Computed values

Formula & Case & Method & Remark & Result \\
\hline
cyclo[C(CH$_3$)CH$_2$CH$_2$CH$_2$CH$_2$]* → cyclo[C(CH$_3$)CH$_2$CH$_2$CH$_2$CH]* + H* on the Sc/Si-terminated ScSi(010) surface (axes c < a < b) & - & rev-vdW-DF2 & - & C-H distance in the transition state (breaking bond) 1.73 Å; magnitude of the transition state's imaginary frequency (rigid slab) 464 cm-1; net Bader charge on the adsorbate in the transition state -0.78 e; zero-point correction to the forward barrier -0.16 eV \\
the reaction Ru(EtCp)(dmpd)* → Ru(CH3C(CH)CHC(CH2)CH3)(EtCp)* + H* on Ru(10-15) precovered with 5.9 O per nm² & 1.69 nm² cell, dmpd: 2,4-dimethylpentadienyl & rev-vdW-DF2 & the layer rearranges into a higher form than its reference, and a lower one may exist; the search may have missed a lower arrangement of the layer & C-H distance in the transition state (breaking bond) 1.61 Å; magnitude of the transition state's imaginary frequency (rigid slab) 761 cm-1; net Bader charge on the adsorbate in the transition state 0.22 e; zero-point correction to the forward barrier -0.11 eV \\
CH$_3$C(CH$_2$)NC(CH$_2$)NC(CH$_3$)CH$_3$* → CH$_3$C(CH$_2$)NC(CH$_2$)NC(CH$_2$)CH$_3$* + H* on Al/Cu-terminated η2-CuAl(001) (axes b < c < a) & - & rev-vdW-DF2 & - & C-H distance in the transition state (breaking bond) 1.57 Å; magnitude of the transition state's imaginary frequency (rigid slab) 956 cm-1; net Bader charge on the adsorbate in the transition state -1.99 e; zero-point correction to the forward barrier -0.18 eV \\
the reaction CH3C(CH)(CH2)NH2* → CH3C(C)(CH2)NH2* + H* on Pt(111) & - & rev-vdW-DF2 & - & C-H distance in the transition state (breaking bond) 1.50 Å; magnitude of the transition state's imaginary frequency (rigid slab) 779 cm-1; net Bader charge on the adsorbate in the transition state 0.05 e; zero-point correction to the forward barrier -0.16 eV \\
the reaction Ni(CH2CHCH2)(Cp)* → Ni(CH2CCH2)(Cp)* + H* on Ni-terminated δ-Ni2Si(100) (axes b < a < c) precovered with 3.8 Cl per nm² & 1.05 nm² cell & rev-vdW-DF2 & the layer rearranges into a higher form than its reference, and a lower one may exist & C-H distance in the transition state (breaking bond) 1.86 Å; magnitude of the transition state's imaginary frequency (rigid slab) 437 cm-1; net Bader charge on the adsorbate in the transition state -0.29 e; zero-point correction to the forward barrier -0.17 eV \\
reaction Ti(CH3CH(CH3)O)2* → Ti(CH3CH(CH2)O)(CH3CH(CH3)O)* + H* on Si/Ti-terminated Ti5Si3(0001) & - & rev-vdW-DF2 & the program warned about an electronic state & C-H distance in the transition state (breaking bond) 1.46 Å; magnitude of the transition state's imaginary frequency (rigid slab) 1149 cm-1; net Bader charge on the adsorbate in the transition state -0.54 e; zero-point correction to the forward barrier -0.18 eV \\
reaction Ni(dmap)2* → Ni(CH3N(CH3)CH2C(CH3)O)(dmap)* + H* on Ni/Si-terminated NiSi(111) precovered with 2.6 Si per nm² & 1.54 nm² cell, dmap: 1-dimethylamino-2-propoxide & rev-vdW-DF2 & the barrier may be too high, as the path starts above the reactants' lowest state & C-H distance in the transition state (breaking bond) 1.70 Å; magnitude of the transition state's imaginary frequency (rigid slab) 136 cm-1; net Bader charge on the adsorbate in the transition state 0.01 e; zero-point correction to the forward barrier -0.17 eV \\
the reaction CHCHCCH(O)CH2CH2CC* → CCHCCH(O)CH2CH2CC* + H* on Ir(100) & - & rev-vdW-DF2 & - & C-H distance in the transition state (breaking bond) 1.49 Å; magnitude of the transition state's imaginary frequency (rigid slab) 813 cm-1; net Bader charge on the adsorbate in the transition state -1.27 e; zero-point correction to the forward barrier -0.14 eV \\
reaction of Rh(acac)2* with O* to form Rh(CH$_3$C(O)CHC(CH$_2$)O)(acac)* and OH* on the Rh(100) surface & acac: acetylacetonate & rev-vdW-DF2 & - & C-H distance in the transition state (breaking bond) 1.38 Å; H-O distance in the transition state (forming bond) 1.20 Å; magnitude of the transition state's imaginary frequency (rigid slab) 1142 cm-1; net Bader charge on the adsorbate in the transition state -1.22 e; zero-point correction to the forward barrier -0.10 eV \\
cyclo[C(CCH$_3$)CHCHCHCH]_ads → cyclo[C(CCH$_2$)CHCHCHCH]_ads + H_ads at the Co/Si-terminated CoSi$_2$(110) surface & - & rev-vdW-DF2 & - & C-H distance in the transition state (breaking bond) 1.59 Å; magnitude of the transition state's imaginary frequency (rigid slab) 811 cm-1; net Bader charge on the adsorbate in the transition state -2.00 e; zero-point correction to the forward barrier -0.07 eV \\
decomposition of chemisorbed or physisorbed CH$_2$CC to surface-bound CHCC and H on Al/Ru-terminated RuAl(110) & - & rev-vdW-DF2 & - & C-H distance in the transition state (breaking bond) 1.52 Å; magnitude of the transition state's imaginary frequency (rigid slab) 835 cm-1; net Bader charge on the adsorbate in the transition state -1.32 e; zero-point correction to the forward barrier -0.14 eV \\
reaction (MeCp)* → cyclo[C(CH2)CHCHCHCH]* + H* on Hf/N-terminated HfN(100) & - & rev-vdW-DF2 & - & C-H distance in the transition state (breaking bond) 1.63 Å; magnitude of the transition state's imaginary frequency (rigid slab) 1033 cm-1; net Bader charge on the adsorbate in the transition state -1.19 e; zero-point correction to the forward barrier -0.17 eV \\
reaction NiCp(NO)* → Ni(cyclo[CCHCHCHCH])(NO)* + H* on Al-terminated NiAl(100) & - & rev-vdW-DF2 & it probably has a faster way to split & C-H distance in the transition state (breaking bond) 1.65 Å; magnitude of the transition state's imaginary frequency (rigid slab) 1313 cm-1; net Bader charge on the adsorbate in the transition state -3.76 e; zero-point correction to the forward barrier -0.18 eV \\
the reaction CHOH* → COH* + H* on Si-terminated HfSi(210) (axes b < c < a) & - & rev-vdW-DF2 & - & C-H distance in the transition state (breaking bond) 1.70 Å; magnitude of the transition state's imaginary frequency (rigid slab) 962 cm-1; net Bader charge on the adsorbate in the transition state -1.51 e; zero-point correction to the forward barrier -0.15 eV \\